{"formula": "ZrS2", "sg": "R-3m", "case": "sheet, 3 layers", "xc": "HSE06+D3", "computed band gap [eV]": 1.88, "measured": "bulk ZrS2 (phase not stated): band gap = 1.68 eV (single crystal, 298 K, indirect, E perpendicular to c, optical transmission)"}
{"formula": "Ni2ZrSi2", "sg": "I4/mmm, #139", "xc": "r2SCAN+rVV10", "density of states within about 0.4 eV of the Fermi level [states/eV per atom]": 0.577}